First-principles data

When AsSe2 (C2) is calculated with Boltzmann equation in r²SCAN+rVV10, the wave-like tunneling fraction of the lattice thermal conductivity at 300 K from the Boltzmann transport equation with r2SCAN is 10.93 %, the κL,max/κL,min at 300 K (r2SCAN, BTE) is 5.16, the lowest directional κL at 300 K (r2SCAN, phonon BTE) is 0.28 W m⁻¹ K⁻¹, the average phonon linewidth-to-frequency ratio at 300 K from the Boltzmann transport equation with r2SCAN is 2.29 % and the orientation-averaged phonon thermal conductivity at 300 K from r²SCAN Boltzmann transport calculations is 1.00 W m⁻¹ K⁻¹.

We ran Boltzmann equation in r²SCAN on BaV3O8 (P2_1/m) and found that its wave-like tunneling fraction of the lattice thermal conductivity at 300 K from the Boltzmann transport equation with r2SCAN is 43.21 % and its average phonon linewidth-to-frequency ratio at 300 K from the Boltzmann transport equation with r2SCAN is 5.98 %.

We ran Boltzmann equation in r²SCAN on metamunirite (sodium metavanadate) and found that its wave-like tunneling fraction of the lattice thermal conductivity at 300 K from the Boltzmann transport equation with r2SCAN is 19.23 %, its κL,max/κL,min at 300 K (r2SCAN, BTE) is 4.16, its lowest directional κL at 300 K (r2SCAN, phonon BTE) is 0.95 W m⁻¹ K⁻¹, its average phonon linewidth-to-frequency ratio at 300 K from the Boltzmann transport equation with r2SCAN is 5.25 % and its orientationally averaged κ_lat at 300 K from r2SCAN is 2.05 W m⁻¹ K⁻¹.

We ran Boltzmann equation in r²SCAN on orthorhombic perovskite lanthanum chromite and found that its wave-like tunneling fraction of the lattice thermal conductivity at 300 K from the Boltzmann transport equation with r2SCAN is 7.26 % and its average phonon linewidth-to-frequency ratio at 300 K from the Boltzmann transport equation with r2SCAN is 1.96 %.

When Cu2InGaTeS3 (P1) is calculated with Boltzmann equation in r²SCAN, the wave-like tunneling fraction of the lattice thermal conductivity at 300 K from the Boltzmann transport equation with r2SCAN is 1.66 %, the κL,max/κL,min at 300 K (r2SCAN, BTE) is 1.10, the lowest directional κL at 300 K (r2SCAN, phonon BTE) is 5.51 W m⁻¹ K⁻¹, the average phonon linewidth-to-frequency ratio at 300 K from the Boltzmann transport equation with r2SCAN is 2.54 % and the orientation-averaged phonon thermal conductivity at 300 K from r²SCAN Boltzmann transport calculations is 5.84 W m⁻¹ K⁻¹.

When tavorite lithium manganese hydroxyphosphate is calculated with Boltzmann equation in r²SCAN, the wave-like tunneling fraction of the lattice thermal conductivity at 300 K from the Boltzmann transport equation with r2SCAN is 9.32 % and the average phonon linewidth-to-frequency ratio at 300 K from the Boltzmann transport equation with r2SCAN is 2.70 %.

We ran Boltzmann equation in r²SCAN+rVV10 on NbI3Cl (C2/m) and found that its wave-like tunneling fraction of the lattice thermal conductivity at 300 K from the Boltzmann transport equation with r2SCAN is 8.04 %, its κL,max/κL,min at 300 K (r2SCAN, BTE) is 7.63, its lowest directional κL at 300 K (r2SCAN, phonon BTE) is 0.43 W m⁻¹ K⁻¹, its average phonon linewidth-to-frequency ratio at 300 K from the Boltzmann transport equation with r2SCAN is 2.83 % and its direction-averaged lattice thermal conductivity κL at 300 K from dispersion-corrected r2SCAN is 1.44 W m⁻¹ K⁻¹.

We ran Boltzmann equation in r²SCAN on SrBi2O6 (P-31m) and found that its wave-like tunneling fraction of the lattice thermal conductivity at 300 K from the Boltzmann transport equation with r2SCAN is 2.58 %, its κL,max/κL,min at 300 K (r2SCAN, BTE) is 1.89, its lowest directional κL at 300 K (r2SCAN, phonon BTE) is 3.61 W m⁻¹ K⁻¹, its average phonon linewidth-to-frequency ratio at 300 K from the Boltzmann transport equation with r2SCAN is 1.34 % and its orientationally averaged κ_lat at 300 K from r2SCAN is 5.75 W m⁻¹ K⁻¹.